DFT results

According to RPBE ΔSCF on r²SCAN+rVV10 geometries, a surface Ir atom (bonded to 9 Ir, and to N of the adsorbate; 1.2 Å below the adsorbate-free surface's top heavy atom) beside intact adsorbed NH2 on Ir(111)-(2×2) with 0.25 ML of O in fcc sites (surface coverage 0.98 nm⁻²) has an Ir 4f7/2 core-electron binding energy (CEBE) from E$_{F}$ on a scale anchored to one measured line of 60.54 eV and a XPS chemical shift of Ir 4f7/2 from the substrate component of -0.27 eV.